DFT results

RuCl2(CO)3 adsorbed on Ru/Si-terminated CsCl-type RuSi(110); rev-vdW-DF2; Ru–Cl bond length in the adsorbate: 2.54 Å